Interstitial Sr in SrWO4 in P4/nbm was studied in HSE (remark: further charges may be stable), where its transition level above valence band (+2/+1) equals 4.20 eV and its transition level below conduction band (+2/+1) equals 1.14 eV.
N on O's site in Ba3P6O6N8 in P-3 was studied in r²SCAN with HSE06 band edges, where its transition level above valence band (+1/0) equals 0.33 eV, its transition level below conduction band (+1/0) equals 5.69 eV, its transition level above valence band (0/-1) equals 1.41 eV and its transition level below conduction band (0/-1) equals 4.61 eV.